Formula & Space group & System & Method & V/N [Å³/atom] \\
\hline
ScIn$_{2}$Sn & #123 & ISPIN = 1 & r2SCAN meta-GGA & 23.2 \\
AsOCl$_{3}$ & #11 & - & r2SCAN+D4 & 27.0 \\
manganese germanium phosphide chalcopyrite & - & - & r2SCAN+rVV10 & 20.4 \\
Tc3Ge3As4 & R-3m & - & r2SCAN+rVV10 & 16.7 \\
CsReH$_{7}$ & #123 & - & r2SCAN meta-GGA & 13.8 \\
MnPt(CN)$_{3}$ & #2 & - & r2SCAN meta-GGA & 14.4 \\
Pa$_{2}$TiN$_{3}$ & #71 & - & r2SCAN meta-GGA & 13.7 \\
K$_{2}$Mn$_{2}$FeS$_{4}$ & #21 & - & DFT (PBE) & 22.0 \\